optB88-vdW//rev-vdW-DF2 run on the reaction HCOOH* → HCO* + OH* on Rh(111) precovered with 1.9 (EtCp) per nm², 1.57 nm² cell (remark: the same calculation in rev-vdW-DF2 missed its lab check on clean surfaces' barriers; the clean surface's cell may differ in width) finished: transition-state destabilization relative to the clean surface, both energies referenced to the gas (positive = less stable) = -0.08 eV
optB88-vdW//rev-vdW-DF2 run on H2O* dissociation to OH* + H* on C6H6/Mo(321) with 1.2 C6H6 species/nm², slab cell with a surface area of 1.67 nm² (remark: the same calculation in rev-vdW-DF2 missed its lab check on clean surfaces' barriers; the clean surface's cell may differ in width) finished: transition-state destabilization relative to the clean surface, both energies referenced to the gas (positive = less stable) = 0.04 eV